Computed values

compound, case, functional, remark, result
amorphous SiO2 with 4.1 OH/nm², "reaction O-[C6H15Si]* + Ru(EtCp)2 → O-Ru(EtCp)* + [C6H15Si]EtCp (Ru(EtCp)2 = bis(ethylcyclopentadienyl)ruthenium) at a full inhibitor layer of (tert-butyl)(dimethylamino)dimethylsilane (bound by SiMe2(tBu)(NMe2) + H* → SiC6H15* + C2H7N; 2.1 per nm²), less one molecule per cell,, A = 1.45 nm² per cell", r2SCAN+rVV10, "not checked against measurements; from a constrained structure, not a true saddle; one patch of a glass that a learned potential made; the slab has a lower form", transition-state energy relative to the separated reactants 4.13 eV; transition-state energy relative to the adsorbed state 5.03 eV
amorphous HfO2 with 6.7 OH per nm², "reaction HfCl4 → HfCl3* + Cl* at a full inhibitor layer of butyl(dimethylamino)dimethylsilane (bound by SiMe2(nBu)(NMe2) + H* → SiC6H15* + C2H7N; 2.5 per nm²), less one molecule per cell,, 1.19 nm² cell", HSE06-D3(BJ)//r2SCAN+rVV10, not checked against measurements; one patch of a glass that a learned potential made, ΔE_r for forming the adsorbed products from the non-interacting reactants -1.40 eV
bare (0001) face of ruthenium, "reaction Ir(MeCp)(chd) → C12H14Ir* + H* (by C-H scission; Ir(MeCp)(chd) = (1,3-cyclohexadiene)(methylcyclopentadienyl)iridium), 1.01 nm² supercell, gas pressure 10 Pa", transition-state theory on rev-vdW-DF2//r2SCAN+rVV10, this method missed its lab check on sticking probabilities; a higher saddle may lie on the way; crowded by its periodic images; the adsorbed molecule has a nearly broken bond; with estimated vibrations, Arrhenius activation energy of the reaction from the adsorbed state at 250 °C 1.02 eV; log10 of the forward rate constant from the adsorbed state (s⁻¹) at 250 °C 4.5
bare (110) face of tungsten, "reaction Mo(C6H6)2 → C12H11Mo* + H* (by C-H scission) at a full inhibitor layer of aniline (bound by aniline → C6H6N* + ½ H2; 2.7 per nm²), 1.48 nm² supercell, gas pressure 10 Pa", transition-state theory on optB88-vdW//r2SCAN+rVV10, "not checked against measurements; the inhibitors move aside, over an unknown barrier; with estimated vibrations", Arrhenius activation energy of the reaction from the adsorbed state at 250 °C 1.16 eV; log10 of the forward rate constant from the adsorbed state (s⁻¹) at 250 °C 0.8; log10 of the reverse rate constant in s⁻¹ at 250 °C 5.0
bare (110) face of molybdenum, "MoO2Cl2 adsorbed on a full inhibitor layer of benzenethiol (bound by PhSH → C6H5S* + ½ H2; 2.0 per nm²), A = 1.54 nm² per cell", optB88-vdW//r2SCAN+rVV10, "not checked against measurements; the inhibitors move aside, over an unknown barrier", non-dissociative adsorption energy (negative if bound) -2.04 eV
bare (111) face of copper, "dicarbonyl(cyclopentadienyl)cobalt adsorbed on a full inhibitor layer of acetic acid (bound by AcOH → C2H3O2* + ½ H2; 6.7 per nm²), less one molecule per cell,, 1.48 nm² supercell, gas pressure 10 Pa", transition-state theory on rev-vdW-DF2//r2SCAN+rVV10, not checked against measurements; with estimated vibrations, "log10 of the equilibrium site occupancy (fraction of sites) by the intact molecule at 250 °C, neglecting reactions -8.8"
clean TiN (100) facet, "reaction [C4H7O2]* + Ru(tmm)(CO)3 → [C4H7O2]Ru(tmm)(CO)2* + CO (Ru(tmm)(CO)3 = tricarbonyl(trimethylenemethane)ruthenium) at a full inhibitor layer of butanoic acid (bound by nPrCOOH → C4H7O2* + ½ H2; 5.6 per nm²), less one molecule per cell,, A = 1.78 nm² per cell", rev-vdW-DF2//r2SCAN+rVV10, "not checked against measurements; from a constrained structure, not a true saddle", transition-state energy relative to the separated reactants 4.45 eV